Relaxed structures from a DFT study of interstitial C near the interface of Al2O3 on 4H-SiC(0001)

They can include metastable forms and reference structures, such as a clean host or a free molecule. Learned potentials proposed many of the starting structures, and made any amorphous part.

A periodic cell (Al50C76H4O81Si75, charge +4), relaxed in r2SCAN:
286
Lattice="11.0974 0 0 -0.4268 11.0892 0 0.2194 0.2714 24.2736" pbc="T T T"
C 8.17 0.778 0.13
C 0.43 8.141 0.142
C 5.613 9.615 0.119
C 10.314 3.06 0.211
C 7.307 3.726 0.205
C 4.282 4.418 0.164
C 6.489 6.639 0.201
C 3.437 7.496 0.208
C 8.683 8.896 0.246
Si 0.845 9.888 0.24
C 2.625 10.461 0.161
C 5.159 1.493 0.313
C 2.216 2.309 0.34
C 1.285 5.187 0.311
C 0.013 0.103 0.421
C 9.457 5.973 0.423
Si 4.75 6.162 0.732
Si 6.477 0.247 0.782
Si 8.594 2.505 0.787
Si 5.605 3.248 0.832
Si 1.715 6.95 0.764
Si 6.898 8.38 0.759
Si 3.966 9.186 0.802
Si 0.461 1.861 0.876
Si 7.727 5.43 0.887
Si 8.956 10.658 0.868
Si 3.471 1.045 0.962
Si 2.642 4.023 0.974
Si 10.696 4.723 1.025
Si 9.911 7.692 0.976
C 6.456 0.286 2.713
C 8.582 2.517 2.725
C 5.585 3.251 2.742
C 4.735 6.206 2.683
C 1.752 6.85 2.654
C 6.927 8.43 2.693
C 3.974 9.187 2.661
C 3.437 1.014 2.817
C 0.475 1.774 2.779
C 2.607 3.976 2.826
C 7.726 5.466 2.778
C 9.899 7.717 2.839
C 9.031 10.663 2.768
C 10.706 4.73 2.864
Si 2.379 8.48 3.167
Si 5.226 7.921 3.321
Si 9.842 1.309 3.408
Si 6.874 2.02 3.36
Si 3.901 2.759 3.425
Si 8.981 4.231 3.425
Si 6.014 4.978 3.375
Si 3.056 5.695 3.381
Si 0.061 6.467 3.431
Si 8.164 7.195 3.395
C 1.05 9.771 3.415
Si 7.297 10.156 3.375
Si 4.33 10.887 3.386
Si 1.742 0.593 3.506
Si 0.894 3.507 3.457
Si 10.243 9.43 3.505
C 1.447 9.386 4.809
C 2.426 8.433 5.033
C 5.198 7.934 5.246
C 9.812 1.342 5.314
C 6.837 2.041 5.273
C 3.874 2.774 5.312
C 0.866 3.582 5.335
C 8.977 4.272 5.315
C 6.001 4.997 5.277
C 3.041 5.703 5.285
C 0.045 6.528 5.319
C 8.143 7.22 5.292
C 7.219 10.188 5.278
C 4.248 10.899 5.285
C 1.669 0.746 5.383
C 10.089 9.501 5.38
Si 6.385 0.331 5.917
Si 8.522 2.562 5.941
Si 5.577 3.283 5.923
Si 2.595 4.004 5.945
Si 10.674 4.8 5.949
Si 7.696 5.504 5.925
Si 4.739 6.224 5.915
Si 1.767 6.883 5.945
Si 6.868 8.45 5.918
Si 3.963 9.159 5.917
Si 3.422 1.078 5.963
Si 0.385 1.917 5.989
Si 9.817 7.738 5.961
Si 8.861 10.738 5.968
Si 0.551 10.247 6.085
C 6.394 0.327 7.802
C 3.425 1.075 7.831
C 8.524 2.559 7.831
C 5.572 3.295 7.812
C 2.58 4.028 7.829
C 10.677 4.78 7.832
C 7.699 5.517 7.809
C 4.717 6.244 7.805
C 1.731 6.988 7.812
C 9.823 7.739 7.824
C 6.838 8.465 7.805
C 3.84 9.191 7.795
C 8.941 10.713 7.843
C 0.421 1.835 7.86
C 0.844 9.961 7.86
Si 11.07 0.119 8.509
Si 8.076 0.841 8.479
Si 5.132 1.576 8.453
Si 2.148 2.314 8.482
Si 10.224 3.06 8.477
Si 7.259 3.818 8.482
Si 4.288 4.524 8.461
Si 1.289 5.255 8.476
Si 9.392 6.026 8.47
Si 6.415 6.743 8.466
Si 3.433 7.471 8.462
Si 0.427 8.209 8.463
Si 8.529 8.975 8.468
Si 5.554 9.694 8.464
Si 2.572 10.45 8.465
C 5.14 1.579 10.313
C 10.23 3.023 10.346
C 4.291 4.515 10.35
C 9.413 6.037 10.33
C 6.423 6.739 10.341
C 3.423 7.467 10.348
C 0.452 8.192 10.344
C 8.537 8.975 10.336
C 8.075 0.821 10.361
C 2.167 2.306 10.377
C 7.274 3.837 10.389
C 1.291 5.233 10.373
C 5.547 9.682 10.356
C 2.578 10.442 10.357
C 10.691 11.157 10.366
Si 8.518 2.541 10.945
Si 6.376 0.313 11.01
Si 3.46 1.077 10.989
Si 0.448 1.801 10.953
Si 5.585 3.287 10.977
Si 2.595 4.024 10.987
Si 10.656 4.756 10.977
Si 4.733 6.239 10.976
Si 1.724 6.943 10.992
Si 9.835 7.747 10.992
Si 6.849 8.449 11.025
Si 3.851 9.178 10.983
Si 0.884 9.899 10.986
Si 8.963 10.687 10.963
Si 7.75 5.572 11.07
H 0.493 1.765 12.421
H 4.707 6.228 12.462
O 6.157 0.346 12.625
O 3.602 1.142 12.649
O 8.403 2.497 12.587
O 5.56 3.197 12.631
O 10.523 4.71 12.552
O 1.811 6.897 12.637
O 9.73 7.924 12.628
O 6.875 8.334 12.616
O 3.744 9.267 12.622
O 0.879 9.688 12.614
O 9.045 10.768 12.581
O 2.737 4.026 12.652
O 7.933 5.775 12.677
Al 4.245 10.833 13.524
Al 3.934 2.86 13.631
Al 8.082 7.468 13.588
Al 9.355 4.092 13.72
Al 2.003 8.482 13.711
Al 10.191 9.433 13.74
Al 9.578 1.04 13.816
Al 6.882 2.383 13.792
Al 2.556 5.422 13.973
O 10.341 2.623 14.146
O 10.529 11.131 14.416
O 7.96 1.044 14.617
O 5.127 1.911 14.645
O 7.728 3.787 14.609
O 8.694 8.939 14.626
O 2.725 10.164 14.621
O 3.923 4.38 14.746
O 2.881 7.088 14.732
O 2.092 1.756 14.832
O 0.475 8.724 14.789
Al 1.143 11.123 14.893
O 1.254 4.575 14.97
Al 0.723 2.833 15.071
O 9.755 5.242 15.073
O 5.172 10.448 15.156
O 7.619 6.843 15.252
Al 7.92 5.155 15.749
Al 6.71 11.17 15.79
Al 0.129 5.51 15.998
Al 3.851 9.606 16.092
Al 8.166 8.39 16.234
Al 4.773 1.367 16.276
Al 4.46 4.399 16.426
Al 2.866 7.156 16.497
O 10.988 2.377 16.635
Al 0.407 8.606 16.61
O 0.636 10.717 16.623
O 1.004 6.88 16.661
O 6.252 4.393 16.756
O 4.552 7.988 16.813
O 6.43 1.375 16.907
O 2.335 8.883 16.867
O 7.413 10.019 16.908
O 4.077 2.774 17.132
O 9.736 8.462 17.138
O 3.505 11.113 17.069
O 8.874 5.03 17.33
O 3.272 5.528 17.268
Al 0.259 0.95 17.594
O 0.341 4.692 17.643
Al 6.897 2.952 17.672
Al 10.047 3.549 17.75
O 7.327 7.443 17.723
Al 1.938 10.447 17.88
O 8.563 2.578 18.089
Al 5.654 7.759 18.183
O 1.865 1.117 18.429
Al 1.886 5.16 18.392
Al 8.658 6.45 18.36
Al 3.316 2.13 18.576
O 0.602 9.065 18.616
O 9.709 11.182 18.584
Al 7.156 10.296 18.683
O 5.574 9.472 18.847
Al 9.915 9.047 18.936
O 10.657 2.567 19.232
O 2.408 3.558 19.209
O 6.212 3.432 19.339
Al 9.196 1.429 19.416
O 9.843 7.22 19.41
O 2.701 10.012 19.392
O 4.629 1.194 19.483
O 5.391 6.423 19.482
O 7.421 0.788 19.593
O 8.224 9.287 19.614
Al 4.339 10.477 19.597
O 1.701 6.419 19.667
O 8.156 5.487 19.774
Al 1.805 8.378 19.794
Al 6.497 5.083 19.919
Al 1.051 2.782 20.085
Al 6.001 2.014 20.42
O 3.422 8.092 20.531
Al 9.446 6.247 20.898
Al 4.46 6.853 21.001
O 10.256 9.619 20.992
O 1.549 1.333 21.096
O 0.692 4.125 21.16
O 9.738 1.098 21.299
Al 1.531 5.752 21.38
Al 8.535 9.156 21.39
O 4.593 10.294 21.353
O 1.414 9.053 21.518
Al 10.836 11.258 21.485
O 4.502 2.578 21.588
O 3.441 5.459 21.587
O -0.054 6.773 21.713
O 8.325 7.371 21.724
O 7.266 2.31 21.787
O 6.449 5.117 21.773
O 5.753 7.85 21.822
Al 3.111 9.307 21.907
Al 3.104 1.461 22.05
O 9.259 4.663 22.016
O 7.319 10.343 21.959
Al 8.298 0.915 22.377
Al -0.023 8.446 22.414
Al 5.802 9.577 22.421
Al 7.67 3.935 22.501
Al 6.904 6.758 22.538
Al 3.993 4.067 22.584
Al 10.849 4.156 22.689
O 2.926 10.978 22.935
O 3.543 8.049 23.07
O 9.377 9.148 23.122
O 2.657 2.785 23.157
O 1.242 5.179 23.185
O 0.26 11.076 23.232
H 5.351 1.759 23.492
H 9.727 6.294 23.608

A periodic cell (Al50C76H4O81Si75), relaxed in r2SCAN:
286
Lattice="11.0974 0 0 -0.4268 11.0892 0 0.2194 0.2714 24.2736" pbc="T T T"
C 8.139 0.768 0.119
C 10.284 3.043 0.197
C 7.282 3.722 0.209
C 4.253 4.408 0.168
C 6.455 6.631 0.218
C 3.401 7.477 0.231
C 0.404 8.181 0.172
C 5.554 9.599 0.171
C 0.013 0.073 0.266
C 5.143 1.489 0.311
C 1.254 5.175 0.299
C 8.643 8.89 0.26
C 2.555 10.446 0.255
C 2.181 2.299 0.362
C 9.428 5.957 0.414
Si 6.449 0.235 0.803
Si 8.57 2.491 0.784
Si 5.578 3.243 0.838
Si 4.712 6.161 0.755
Si 1.666 6.941 0.757
Si 6.856 8.375 0.794
Si 0.829 9.887 0.831
Si 0.421 1.816 0.869
Si 7.702 5.426 0.897
Si 3.887 9.172 0.875
Si 8.963 10.659 0.854
Si 3.46 1.038 0.973
Si 2.604 4.017 0.982
Si 10.67 4.706 1.018
Si 9.886 7.678 0.975
C 1.707 6.833 2.619
C 6.427 0.262 2.728
C 8.565 2.497 2.718
C 5.579 3.247 2.748
C 4.712 6.201 2.704
C 6.861 8.417 2.724
C 0.861 9.943 2.714
C 3.449 1.024 2.822
C 0.454 1.79 2.761
C 2.594 3.973 2.828
C 7.709 5.455 2.785
C 9.86 7.694 2.836
C 3.812 9.158 2.753
C 8.989 10.648 2.756
C 10.682 4.707 2.852
Si 2.036 8.578 3.18
Si 1.725 0.559 3.399
Si 9.839 1.287 3.387
Si 6.862 2.001 3.362
Si 3.894 2.753 3.428
Si 0.881 3.494 3.446
Si 8.969 4.211 3.42
Si 5.999 4.977 3.386
Si 3.025 5.706 3.38
Si 0.038 6.444 3.421
Si 8.136 7.191 3.405
Si 5.123 7.931 3.372
Si 10.287 9.432 3.413
Si 7.286 10.141 3.379
Si 4.297 10.858 3.417
C 1.932 8.177 4.9
C 1.719 0.706 5.287
C 9.849 1.308 5.295
C 6.878 2.027 5.277
C 3.918 2.735 5.312
C 0.891 3.537 5.327
C 8.987 4.232 5.312
C 6.027 4.99 5.288
C 3.093 5.592 5.286
C 0.025 6.415 5.312
C 8.167 7.214 5.302
C 5.148 7.942 5.306
C 10.317 9.471 5.309
C 7.303 10.154 5.287
C 4.349 10.915 5.315
C 2.316 9.214 5.669
Si 6.477 0.315 5.927
Si 3.467 1.043 5.929
Si 0.439 1.851 5.939
Si 8.566 2.521 5.931
Si 5.613 3.264 5.921
Si 2.633 3.931 5.938
Si 10.688 4.723 5.944
Si 7.731 5.487 5.925
Si 4.748 6.202 5.932
Si 1.782 6.707 5.905
Si 9.898 7.719 5.919
Si 6.882 8.432 5.935
Si 9.001 10.672 5.926
Si 0.835 10.164 5.983
Si 4.049 9.246 6.122
C 6.464 0.305 7.821
C 3.472 1.044 7.818
C 0.476 1.796 7.83
C 8.579 2.53 7.824
C 5.619 3.272 7.812
C 2.625 3.992 7.826
C 10.723 4.745 7.829
C 7.747 5.495 7.811
C 4.762 6.222 7.825
C 1.794 6.953 7.788
C 9.886 7.716 7.798
C 6.893 8.443 7.832
C 9.014 10.672 7.817
C 0.907 9.951 7.858
C 3.972 9.2 7.965
Si 5.188 1.545 8.44
Si 4.336 4.496 8.448
Si 9.453 5.998 8.447
Si 0.497 8.19 8.424
Si 8.601 8.939 8.45
Si 8.153 0.805 8.456
Si 2.195 2.277 8.46
Si 10.287 3.018 8.454
Si 7.32 3.787 8.462
Si 1.344 5.226 8.458
Si 6.475 6.714 8.472
Si 3.495 7.452 8.478
Si 5.659 9.682 8.547
Si 2.631 10.429 8.496
Si 10.716 11.162 8.474
C 5.188 1.559 10.314
C 10.281 3.002 10.334
C 4.337 4.496 10.344
C 9.469 6.013 10.319
C 0.506 8.172 10.332
C 8.594 8.947 10.331
C 8.135 0.797 10.352
C 2.207 2.289 10.369
C 7.33 3.807 10.379
C 1.342 5.218 10.363
C 6.48 6.712 10.362
C 3.472 7.45 10.377
C 5.628 9.675 10.438
C 2.624 10.437 10.392
C 10.734 11.136 10.351
Si 0.485 1.781 10.928
Si 8.565 2.518 10.91
Si 5.629 3.278 10.936
Si 9.006 10.667 10.931
Si 6.428 0.321 11.019
Si 3.497 1.079 10.978
Si 2.634 4.014 10.955
Si 10.704 4.742 10.952
Si 7.802 5.545 11.044
Si 4.777 6.224 10.967
Si 1.765 6.931 10.975
Si 9.88 7.731 10.965
Si 6.902 8.427 11.034
Si 3.9 9.178 10.989
Si 0.918 9.889 10.965
H 0.524 1.742 12.402
O 10.602 4.685 12.536
H 4.745 6.189 12.459
O 8.433 2.457 12.569
O 5.609 3.213 12.607
O 2.775 4.031 12.636
O 1.834 6.88 12.64
O 9.771 7.899 12.621
O 6.939 8.271 12.628
O 3.776 9.277 12.641
O 0.888 9.676 12.608
O 9.068 10.74 12.566
O 6.2 0.41 12.652
O 3.635 1.171 12.654
O 8.037 5.684 12.68
Al 4.253 10.86 13.502
Al 4.013 2.922 13.573
Al 8.148 7.42 13.578
Al 6.903 2.35 13.75
Al 9.345 4.135 13.65
Al 2.002 8.498 13.695
Al 10.182 9.443 13.703
Al 9.575 1.061 13.767
Al 2.548 5.444 13.932
O 10.327 2.644 14.124
O 10.502 11.139 14.408
O 7.975 1.034 14.623
O 5.133 1.954 14.642
O 7.732 3.769 14.598
O 8.719 8.905 14.629
O 2.71 10.167 14.616
O 3.934 4.415 14.733
O 2.872 7.105 14.737
O 0.47 8.758 14.792
O 2.045 1.721 14.884
Al 1.106 11.098 14.896
Al 0.702 2.831 15.049
O 1.262 4.578 14.961
O 9.756 5.252 15.046
O 7.616 6.824 15.245
O 5.153 10.475 15.151
Al 7.928 5.137 15.73
Al 6.691 11.188 15.791
Al 0.127 5.511 15.979
Al 3.821 9.626 16.078
Al 8.14 8.383 16.226
Al 4.742 1.388 16.253
Al 4.442 4.415 16.418
Al 2.837 7.177 16.495
O 10.94 2.396 16.61
O 0.975 6.897 16.647
Al 0.366 8.625 16.618
O 0.58 10.706 16.629
O 6.232 4.4 16.76
O 4.527 8.009 16.823
O 6.4 1.39 16.898
O 2.309 8.899 16.865
O 7.362 10.011 16.902
O 3.467 11.136 17.035
O 4.061 2.792 17.133
O 9.693 8.454 17.156
O 8.881 5.063 17.313
O 3.252 5.546 17.266
Al 0.216 0.975 17.585
O 0.337 4.702 17.631
Al 6.841 2.958 17.693
Al 10.027 3.569 17.732
O 7.278 7.443 17.718
Al 1.91 10.467 17.862
O 8.519 2.631 18.093
Al 5.613 7.771 18.211
O 1.842 1.133 18.377
Al 1.87 5.177 18.402
Al 8.63 6.473 18.358
O 9.643 11.2 18.539
Al 3.29 2.131 18.573
O 0.566 9.066 18.613
Al 7.108 10.3 18.686
O 5.526 9.479 18.88
Al 9.883 9.071 18.976
O 10.649 2.558 19.175
O 2.386 3.571 19.195
Al 9.13 1.446 19.386
O 6.148 3.455 19.354
O 9.81 7.23 19.421
O 2.66 10.034 19.372
O 7.356 0.803 19.544
O 4.597 1.187 19.467
O 5.341 6.45 19.515
O 8.17 9.287 19.615
O 1.677 6.437 19.673
Al 4.291 10.466 19.665
O 8.115 5.5 19.758
Al 1.772 8.41 19.815
Al 6.455 5.111 19.942
Al 1.017 2.81 20.067
Al 5.91 2.039 20.448
O 3.394 8.143 20.55
Al 9.415 6.266 20.917
O 1.506 1.351 21.022
O 10.193 9.688 20.952
O 0.626 4.153 21.123
Al 4.404 6.894 21.067
O 9.595 1.165 21.18
Al 1.468 5.779 21.4
Al 8.496 9.171 21.409
O 4.507 10.331 21.429
Al 11.131 0.262 21.466
O 1.357 9.041 21.505
O 4.409 2.552 21.588
O 3.396 5.465 21.593
O 11.002 6.817 21.732
O 8.275 7.379 21.712
O 7.185 2.326 21.789
O 6.426 5.137 21.78
O 5.732 7.877 21.833
O 9.222 4.663 22.001
Al 3.014 9.328 22.005
O 7.254 10.355 21.959
Al 2.975 1.427 22.101
Al 8.246 0.933 22.377
Al 7.631 3.943 22.517
Al -0.034 8.505 22.504
Al 5.74 9.589 22.479
Al 3.917 4.054 22.605
Al 6.871 6.775 22.564
Al 10.812 4.134 22.691
O 2.724 10.944 23.003
O 0.323 0.391 23.118
O 3.535 8.026 23.07
O 9.336 9.141 23.115
O 2.593 2.789 23.163
O 1.203 5.155 23.16
H 5.342 1.753 23.491
H 9.698 6.277 23.6

A periodic cell (Al50C76H4O81Si75, net moment 2 μB), relaxed in r2SCAN:
286
Lattice="11.0974 0 0 -0.4268 11.0892 0 0.2194 0.2714 24.2736" pbc="T T T"
C 8.145 0.806 0.112
C 0.009 0.126 0.226
C 10.296 3.092 0.222
C 7.288 3.749 0.212
C 4.26 4.437 0.175
C 6.465 6.656 0.221
C 0.416 8.203 0.171
C 5.574 9.629 0.161
C 2.56 10.477 0.241
C 5.148 1.516 0.309
C 3.413 7.51 0.252
C 8.662 8.92 0.251
C 2.188 2.337 0.369
C 1.27 5.23 0.359
C 9.437 5.984 0.424
Si 6.459 0.267 0.798
Si 8.579 2.526 0.79
Si 5.584 3.268 0.842
Si 4.722 6.187 0.764
Si 1.685 7.006 0.828
Si 6.877 8.401 0.784
Si 0.812 9.934 0.774
Si 8.969 10.696 0.839
Si 0.427 1.854 0.874
Si 7.71 5.45 0.902
Si 3.912 9.207 0.864
Si 3.464 1.067 0.969
Si 2.616 4.053 0.999
Si 9.9 7.703 0.978
Si 10.683 4.748 1.051
C 0.812 10.004 2.619
C 6.434 0.292 2.725
C 8.574 2.529 2.725
C 4.725 6.219 2.713
C 1.741 6.968 2.739
C 6.892 8.438 2.708
C 3.869 9.196 2.739
C 8.979 10.685 2.738
C 3.447 1.046 2.819
C 0.457 1.83 2.766
C 5.583 3.263 2.751
C 2.601 4.022 2.845
C 7.719 5.473 2.79
C 9.875 7.714 2.838
C 10.704 4.76 2.885
Si 2.085 8.769 3.171
Si 1.713 0.579 3.382
Si 9.841 1.313 3.388
Si 6.87 2.021 3.366
Si 3.895 2.775 3.434
Si 8.985 4.24 3.434
Si 6.009 4.987 3.393
Si 3.038 5.756 3.421
Si 8.156 7.204 3.407
Si 5.173 7.94 3.361
Si 10.259 9.465 3.382
Si 7.286 10.164 3.373
Si 4.309 10.885 3.415
Si 0.891 3.525 3.459
Si 0.069 6.498 3.466
C 1.794 9.049 4.899
C 1.707 0.644 5.286
C 9.845 1.311 5.294
C 6.873 2.012 5.28
C 3.911 2.714 5.318
C 0.901 3.53 5.338
C 9.011 4.241 5.324
C 6.04 4.964 5.294
C 3.095 5.613 5.318
C 8.208 7.19 5.303
C 5.293 7.89 5.276
C 10.193 9.474 5.285
C 7.277 10.158 5.28
C 4.309 10.847 5.317
C 0.105 6.479 5.355
C 2.613 8.268 5.658
Si 6.443 0.293 5.924
Si 3.451 1.002 5.927
Si 0.445 1.829 5.94
Si 8.568 2.522 5.932
Si 5.612 3.244 5.926
Si 2.637 3.931 5.949
Si 7.742 5.476 5.932
Si 4.782 6.188 5.934
Si 9.899 7.718 5.932
Si 6.947 8.417 5.929
Si 0.733 10.074 5.904
Si 8.952 10.685 5.922
Si 10.719 4.747 5.958
Si 1.824 6.731 6.076
Si 4.124 9.119 6.05
C 6.458 0.286 7.816
C 3.47 1.019 7.812
C 0.481 1.77 7.827
C 8.576 2.513 7.824
C 5.618 3.253 7.817
C 2.626 3.967 7.841
C 10.726 4.721 7.844
C 7.748 5.478 7.818
C 4.767 6.205 7.829
C 9.886 7.699 7.811
C 6.902 8.426 7.828
C 0.925 9.886 7.78
C 9.009 10.656 7.812
C 1.776 6.873 7.927
C 3.966 9.162 7.916
Si 5.184 1.524 8.437
Si 10.731 11.122 8.44
Si 8.149 0.787 8.454
Si 2.2 2.248 8.46
Si 10.285 2.991 8.454
Si 7.318 3.769 8.467
Si 4.336 4.476 8.457
Si 1.335 5.169 8.521
Si 9.453 5.978 8.459
Si 6.478 6.699 8.475
Si 3.495 7.423 8.502
Si 0.495 8.152 8.451
Si 8.602 8.923 8.455
Si 5.65 9.66 8.525
Si 2.634 10.39 8.451
C 8.133 0.775 10.349
C 5.186 1.536 10.311
C 10.28 2.974 10.336
C 9.471 5.99 10.332
C 8.593 8.927 10.334
C 10.742 11.101 10.323
C 2.208 2.258 10.369
C 7.329 3.786 10.385
C 4.335 4.474 10.354
C 1.337 5.173 10.41
C 6.481 6.693 10.365
C 3.479 7.424 10.396
C 0.502 8.15 10.351
C 5.62 9.651 10.421
C 2.622 10.402 10.361
Si 0.485 1.745 10.916
Si 8.563 2.495 10.912
Si 5.627 3.253 10.941
Si 9.011 10.646 10.921
Si 6.425 0.295 11.01
Si 3.497 1.044 10.968
Si 2.635 3.978 10.973
Si 10.698 4.711 10.971
Si 4.782 6.199 10.98
Si 1.766 6.901 10.986
Si 9.877 7.711 10.975
Si 6.898 8.41 11.03
Si 3.898 9.154 10.984
Si 0.922 9.866 10.961
Si 7.8 5.528 11.052
H 0.513 1.692 12.39
H 4.758 6.158 12.472
O 6.202 0.381 12.643
O 3.635 1.137 12.644
O 8.435 2.437 12.573
O 5.607 3.184 12.612
O 10.584 4.661 12.552
O 9.767 7.884 12.63
O 6.933 8.267 12.626
O 3.771 9.262 12.636
O 0.898 9.674 12.608
O 9.084 10.729 12.555
O 2.779 3.997 12.652
O 8.022 5.68 12.687
O 1.838 6.861 12.652
Al 4.26 10.84 13.5
Al 4.006 2.893 13.581
Al 8.139 7.414 13.579
Al 9.341 4.109 13.669
Al 2.014 8.486 13.693
Al 10.183 9.431 13.703
Al 9.576 1.045 13.763
Al 6.905 2.336 13.751
Al 2.559 5.431 13.938
O 10.328 2.624 14.135
O 10.503 11.125 14.409
O 7.974 1.02 14.619
O 5.125 1.922 14.643
O 7.729 3.755 14.604
O 8.715 8.903 14.628
O 2.718 10.155 14.614
O 3.939 4.398 14.739
O 2.887 7.095 14.739
O 0.476 8.744 14.785
O 2.05 1.713 14.872
Al 1.114 11.085 14.875
Al 0.708 2.825 15.049
O 1.266 4.572 14.962
O 9.756 5.231 15.059
O 5.167 10.443 15.14
O 7.621 6.819 15.25
Al 7.926 5.131 15.736
Al 6.687 11.178 15.787
Al 0.133 5.51 15.976
Al 3.833 9.616 16.073
Al 8.145 8.385 16.227
Al 4.736 1.39 16.264
Al 4.442 4.413 16.424
Al 2.847 7.173 16.496
O 10.959 2.403 16.622
O 0.983 6.896 16.645
Al 0.376 8.624 16.612
O 0.594 10.691 16.612
O 6.232 4.396 16.758
O 4.536 8.004 16.825
O 6.397 1.386 16.894
O 2.319 8.893 16.864
O 7.368 10.014 16.905
O 3.481 11.124 17.032
O 4.055 2.793 17.143
O 9.702 8.461 17.154
O 8.874 5.067 17.323
O 3.255 5.547 17.272
Al 0.233 0.959 17.554
O 0.335 4.715 17.631
Al 6.843 2.954 17.688
Al 10.029 3.579 17.736
O 7.286 7.45 17.721
Al 1.923 10.463 17.855
O 8.523 2.626 18.064
Al 5.622 7.78 18.212
O 1.847 1.126 18.357
Al 1.865 5.193 18.403
Al 8.636 6.48 18.362
O 9.659 11.229 18.533
Al 3.273 2.142 18.585
O 0.576 9.073 18.61
Al 7.109 10.314 18.684
O 5.531 9.488 18.883
Al 9.893 9.078 18.973
O 10.624 2.623 19.212
O 2.37 3.584 19.199
Al 9.133 1.468 19.374
O 6.156 3.466 19.351
O 9.815 7.242 19.422
O 2.671 10.035 19.369
O 7.352 0.819 19.536
O 4.591 1.202 19.474
O 5.35 6.462 19.516
O 8.18 9.305 19.609
O 1.682 6.452 19.679
Al 4.298 10.481 19.665
O 8.122 5.514 19.768
Al 1.778 8.424 19.818
Al 6.462 5.12 19.944
Al 0.998 2.856 20.092
Al 5.912 2.056 20.448
O 3.394 8.15 20.569
Al 9.419 6.284 20.921
O 10.205 9.708 20.934
O 1.513 1.38 21.002
Al 4.417 6.906 21.064
O 9.588 1.174 21.156
O 0.657 4.187 21.175
Al 11.132 0.287 21.437
Al 1.492 5.813 21.42
Al 8.513 9.195 21.403
O 4.517 10.341 21.428
O 1.362 9.062 21.51
O 4.412 2.579 21.59
O 3.408 5.484 21.598
O 11.006 6.832 21.73
O 8.281 7.404 21.717
O 7.19 2.348 21.786
O 6.432 5.154 21.783
O 5.732 7.891 21.843
O 9.232 4.691 22.014
Al 3.022 9.343 22.012
O 7.27 10.373 21.957
Al 2.97 1.465 22.095
Al 8.258 0.957 22.369
Al 7.641 3.962 22.52
Al -0.019 8.504 22.508
Al 5.757 9.611 22.472
Al 3.927 4.078 22.614
Al 6.878 6.794 22.568
Al 10.828 4.2 22.728
O 2.723 10.978 22.986
O 0.271 0.52 23.086
O 3.521 8.043 23.092
O 9.367 9.17 23.108
O 2.595 2.825 23.167
O 1.218 5.244 23.208
H 5.347 1.78 23.488
H 9.708 6.295 23.61
